Cu-Ni compound CuNi (P4/mmm), 3 + 3 superlattice by GGA-PBE => mean atomic volume 11.4 Å3/atom